Computed values

PBEsol gives high-temperature tetragonal niobium oxide phosphate (ε_biax = +0.8% in the (100) plane) a calculated minimum vertical band gap of 3.564 eV.

HSE06 predicts that CoRh2Pt (I-4m2) has a DOS near EF (about ±0.2 eV) of 0.603 states/eV per atom, a spin polarisation of the electronic states near the Fermi level of 29.40 % and a maximum atom-resolved spin moment of 2.494 Bohr magnetons.

PBEsol predicts that La2Ir2Ni (Immm) (+3% biaxial strain in the (001) plane) has a volume of 21.0 Å³ per atom.

PET-OMat-S (machine-learned potential) predicts that V6WSn (Pm-3, no. 200) has a modulus of rigidity (Hill average) of 59.68 GPa, a Young's modulus (Voigt–Reuss–Hill average) of 161.2 GPa, an elastic constant C11 of 281.7 GPa, an elastic constant C12 of 127.9 GPa, an elastic constant C44 of 50.34 GPa and a Poisson's ratio from the Hill-averaged bulk and shear moduli of 0.350.

vdW-DF predicts that ScMnPb (P63/mmc, no. 194) has a DOS near EF (about ±0.2 eV) of 0.947 states/eV per atom, a spin polarisation of the electronic states near the Fermi level of -55.10 % and a maximum atom-resolved spin moment of 3.500 Bohr magnetons.

MACE-MPA-0 (machine-learned potential) predicts that Ti3C (Cmmm) (remark: without LO-TO splitting) has a highest optical phonon frequency at Γ of 510 cm-1.

BEEF-vdW gives WTaAl2 (Cmmm, no. 65) a DOS near EF (about ±0.2 eV) of 0.608 states/eV per atom, a ⟨vF⟩ of 5.420 10⁵ m/s, a direction-averaged Drude plasma frequency of 6.264 eV and an orientation-averaged ρλ product of 8.419 10⁻¹⁶ Ω m².

MACE-MPA-0 (machine-learned potential) predicts that Y6BiO12 (R-3, no. 148) (-0.8% axial strain in the [0001] direction) has a volume of 14.3 Å³ per atom.

vdW-DF predicts that LiCuSe (P-6m2, no. 187) (remark: without LO-TO splitting) has a highest optical phonon frequency at Γ of 217 cm-1.

r2SCAN+SOC gives CrN (chromium mononitride) (P-6m2, no. 187) (lattice fixed to that of MoN) a magnetic moment of 0.76 μB per atom.

HSE06 predicts that Cu3TaSe2Te2 (Cmm2, no. 35) has a calculated minimum vertical band gap of 2.451 eV.

PET-MAD-S 1.6 (machine-learned potential) gives CaGeTe2 (R-3m) (remark: without LO-TO splitting) a highest optical phonon frequency at Γ of 196 cm-1.

SCAN predicts that CdPb3Te4 (Pmm2, no. 25) has a heat of formation of -0.37 eV atom⁻¹.

PBEsol gives PdCu2Sn4 (R-3m, no. 166) a lowest zone-centre optic mode frequency (negative when imaginary) of 60.03 cm-1.

PBEsol predicts that InScAl3N5 (R3m, no. 160) (+1.2% axial strain in the [0001] direction) has a calculated energy gap of 1.44 eV.

PBEsol gives V2MoCr (F-43m, no. 216) (ε_biax = +1.5% in the (001) plane) a volume of 13.2 Å³ per atom.

SevenNet-l3i5 (machine-learned potential) predicts that TaNb7Mo4 (I4/mmm) has a heat of formation of -0.09 eV atom⁻¹.

r²SCAN gives Ti3Mn (Immm, no. 71) a volume of 15.1 Å³ per atom.

r²SCAN predicts that Cs2CaTe2 (Ibam, no. 72) has a volume of 50.7 Å³ per atom.

optB88-vdW gives BaMgAsH (P3m1, no. 156) (lattice fixed to that of BaMgSbH) a calculated minimum vertical band gap of 1.479 eV.

r²SCAN gives K2NaH2F (Cm, no. 8) a heat of formation of -1.13 eV atom⁻¹.

DD-r2SCANH gives B3N2P (I-4m2, no. 119) (ε_biax = -0.75% in the (110) plane) a calculated minimum vertical band gap of 2.724 eV.

PBEsol gives Mg2Hg2ZnS5 (R3m) an orientationally averaged effective hole mass (harmonic average) of 0.334 m0, a modulus of rigidity (Hill average) of 18.22 GPa, a Young's modulus (Voigt–Reuss–Hill average) of 49.72 GPa, an elastic constant C11 of 91.26 GPa and an elastic constant C12 of 49.20 GPa.

PBEsol predicts that ScIn2N3 (P-3m1, no. 164) has a volume of 12.0 Å³ per atom.

r²SCAN gives A15 V3Pd (Pm-3n, no. 223) (remark: without LO-TO splitting) a highest optical phonon frequency at Γ of 297 cm-1.

PET-OMat-S+D3(BJ) (machine-learned potential) predicts that MgHg2Cl6 (C2/m, no. 12) has a bulk modulus K of 21 GPa.

HSE06 predicts that TaW2MoSi8 (Cmmm) has a DOS near EF (about ±0.4 eV) of 0.165 states/eV per atom.

PET-OMat-S (machine-learned potential) gives In2GaAsSb2 (Cm) (remark: without LO-TO splitting) a highest optical phonon frequency at Γ of 148 cm-1.

r²SCAN gives CsRb2Na3As2 (R-3m, no. 166) (remark: doubtful) an orientationally averaged effective hole mass (harmonic average) of 1.357 m0.

PBEsol gives Rb2Cu2HfS4 (C222, no. 21) (ε = +3% along [001], all other strain components zero) a total energy per atom referenced to zero strain of 5.060 meV per atom and a tension-positive uniaxial stress of 2.240 GPa.

PBEsol predicts that LiNaHgF6 (P312, no. 149) has a heat of formation of -1.71 eV atom⁻¹.

r2SCAN+SOC predicts that Sr2YAgS4 (P2/m, no. 10) has a volume of 24.4 Å³ per atom.